{"compound": "hcp Mg", "space_group": "P63/mmc", "system": "+3% biaxial strain in (0001), no Poisson relaxation", "method": "PET-OMAD-S (machine-learned potential)", "total energy per atom referenced to zero strain [meV per atom]": 10.06, "mean biaxial stress (tension positive) [GPa]": 2.226}
{"compound": "TiWGe", "space_group": "R3m", "method": "PW91", "volume [A^3/atom]": 16.2}